Simulation summary

Compound	Space group	System	Method	Remark	Result	measured
tetragonal LiSr2AuO4	P4/mmm	(001)-plane biaxial strain: -2%	TASK	-	hole effective mass (harmonic mean over directions) 1.305 m_e	-
BeMg3S2Te2	R3m	-	DFT (PBEsol)	-	hole effective mass (harmonic mean over directions) 0.438 m_e; isotropic shear modulus μ (Hill approximation) 17.29 GPa; aggregate Young's modulus Y (VRH) 46.51 GPa; C11 79.86 GPa; C12 35.30 GPa	-
cubic AuPF6	Fm-3m	-	DFT (PBEsol)	doubtful	hole effective mass (harmonic mean over directions) 3.961 m_e	-
rhombohedral Al3B4N7	R3m	under uniaxial strain of +1% in the [11-20] direction	DFT (PBEsol)	-	hole effective mass (harmonic mean over directions) 1.023 m_e; E_strained − E_unstrained 0.923 meV atom⁻¹; σ (uniaxial, tension positive) 3.917 GPa	-
triclinic SbAs7O12	P1	-	r²SCAN+D3(BJ)	doubtful	hole effective mass (harmonic mean over directions) 2.353 m_e	-
Ba3Hf2S7	I4/mmm	+1.2% shear strain between [110] and [001]	DFT (r2SCAN)	-	hole effective mass (harmonic mean over directions) 0.815 m_e; E_strained − E_unstrained 0.322 meV atom⁻¹; σ_shear 0.324 GPa	-
cubic K2SnCl6	Fm-3m	-	DFT-LDA	doubtful	hole effective mass (harmonic mean over directions) 1.384 m_e	-
tetragonal Ag2InAsTe4	I-4	-	mTASK	-	hole effective mass (harmonic mean over directions) 0.757 m_e	-
trigonal Mg5ZnSe3Te3	P3m1	(11-20)-plane biaxial strain: -0.75%	DFT (PBEsol)	-	hole effective mass (harmonic mean over directions) 0.376 m_e; E_strained − E_unstrained 0.644 meV atom⁻¹; mean in-plane stress (negative in compression) -0.456 GPa	-
monoclinic CaGe4O9	C2	(010)-plane biaxial strain: -1%	DFT (PBEsol)	doubtful	hole effective mass (harmonic mean over directions) 4.396 m_e	-
triclinic C23H6F10O2S2	P-1	-	HSE06+D3(BJ)	doubtful	hole effective mass (harmonic mean over directions) 2.660 m_e	-
triclinic C10H2F4O2S	P-1	-	PBEsol+D3(BJ)	doubtful	hole effective mass (harmonic mean over directions) 4.667 m_e	-
YNiSb	F-43m	-1.6% biaxial strain in the (001) plane	DFT-LDA	doubtful: the gap is so narrow that the bands may be inverted	hole effective mass (harmonic mean over directions) 0.271 m_e	-
hexagonal NaBaAs	P-62m	-	MS-B86bl	-	hole effective mass (harmonic mean over directions) 0.332 m_e	-
orthorhombic PbHfO3	Ima2	strained +4.5% in shear between [001] and [010]	DFT (r2SCAN)	-	hole effective mass (harmonic mean over directions) 1.334 m_e; E_strained − E_unstrained 4.388 meV atom⁻¹; σ_shear 2.061 GPa	-
tetragonal BaAl2HfO6	I-42m	-	DFT (PBEsol)	-	hole effective mass (harmonic mean over directions) 0.976 m_e	-
monoclinic K3Ba6SbAs2O3	C2/m	-	DFT-LDA	-	hole effective mass (harmonic mean over directions) 0.174 m_e	-
double perovskite Cs2NaYbCl6	-	+2.4% (001) biaxial strain, out-of-plane dimension fixed	rSCAN	doubtful	hole effective mass (harmonic mean over directions) 2.035 m_e	-
monoclinic C3H9ClSi	P21/m	(100)-plane biaxial strain: +3%	r²SCAN+D3(BJ)	doubtful	hole effective mass (harmonic mean over directions) 2.332 m_e	-
3R-GaSe	-	+1.5% [11-20] uniaxial strain, lateral dimensions fixed	rev-vdW-DF2	-	hole effective mass (harmonic mean over directions) 0.166 m_e; E_strained − E_unstrained 1.360 meV atom⁻¹; σ (uniaxial, tension positive) 1.296 GPa	GaSe (phase not stated): hole mass 0.5 m_e (density-of-states, approximate value, p-type, Hall constant)
tetragonal AgScSe2	P42/m	-	OFR2	-	hole effective mass (harmonic mean over directions) 1.111 m_e	-
K2NiF4-type Ca2SiO4	-	P = 16 GPa	rMS-RPBEl	-	hole effective mass (harmonic mean over directions) 1.045 m_e	-
triclinic Ge4RuP4	P1	under uniaxial strain of -1.5% in the [100] direction	MS2	doubtful: the k-points may have missed a band edge, or a crossing of bands	hole effective mass (harmonic mean over directions) 1.265 m_e	-
monoclinic Ca4SbBr5	C2/m	under uniaxial strain of +3% in the [010] direction	DFT (r2SCAN)	-	hole effective mass (harmonic mean over directions) 0.648 m_e; E_strained − E_unstrained 3.777 meV atom⁻¹; σ (uniaxial, tension positive) 1.196 GPa	-